Calculated properties

compound	functional	remark	result
CdF₂ (111)/MoSe₂ (0001) heterojunction	r2SCAN+rVV10 with HSE06 band edges	-	VBO (CdF₂ − MoSe₂) -3.76 eV; CBO (CdF₂ − MoSe₂) 0.0619 eV
P-6c2 BaTiSi3O9(0001) on F-43m GaAs(111)B	r2SCAN+rVV10 with HSE06 band edges	-	VBO (BaTiSi₃O₉ − GaAs) -3.11 eV; CBO (BaTiSi₃O₉ − GaAs) 0.655 eV
RbErO₂ (101̄4)/PbSe (110) heterojunction	r2SCAN+rVV10 with HSE06 band edges	4f levels left out	VBO (RbErO₂ − PbSe) -2.21 eV; CBO (RbErO₂ − PbSe) 2.57 eV
Fm-3m HfO2(110) on F-43m CdSe(110)	r2SCAN+rVV10 with HSE06 band edges	-	VBO (HfO₂ − CdSe) -2.02 eV; CBO (HfO₂ − CdSe) 2.02 eV
KMgH₃ (110)/TbNiSb (110) heterojunction	r2SCAN+rVV10 with HSE06 band edges	4f levels left out	VBO (KMgH₃ − TbNiSb) -2.72 eV; CBO (KMgH₃ − TbNiSb) 0.448 eV
Cu₂O (110)/MgO (100) heterojunction	r2SCAN+rVV10 with HSE06 band edges	-	VBO (Cu₂O − MgO) 1.78 eV; CBO (Cu₂O − MgO) -2.96 eV
PbSe (110)/TiO₂ (110) (P4₂/mnm) heterojunction, lattice match 2	r2SCAN+rVV10 with HSE06 band edges	-	VBO (PbSe − TiO₂) 2.79 eV; CBO (PbSe − TiO₂) -0.275 eV
Sb₂S₃ (100)/BaMoO₄ (001) heterojunction	r2SCAN+rVV10 with HSE06 band edges	-	VBO (Sb₂S₃ − BaMoO₄) 2.44 eV; CBO (Sb₂S₃ − BaMoO₄) -1.30 eV
cubic ZnS (110)/zinc-blende BN (100) heterojunction, lattice match 2	r2SCAN+rVV10 with HSE06 band edges	-	VBO (ZnS − BN) 0.268 eV; CBO (ZnS − BN) -2.12 eV
Gd₃BiO₃ (100)/IrP₃ (110) heterojunction	r2SCAN+rVV10 with HSE06 band edges	4f levels left out	VBO (Gd₃BiO₃ − IrP₃) 0.388 eV; CBO (Gd₃BiO₃ − IrP₃) 0.313 eV
hexagonal CdSe (101̄0)/Sr₂SnS₄ (100) heterojunction	r2SCAN+rVV10 with HSE06 band edges	-	VBO (CdSe − Sr₂SnS₄) 0.422 eV; CBO (CdSe − Sr₂SnS₄) -1.71 eV
F-43m InP(100) on C2/c Li3TaO4(001)	r2SCAN+rVV10 with HSE06 band edges	-	VBO (InP − Li₃TaO₄) 2.86 eV; CBO (InP − Li₃TaO₄) -1.91 eV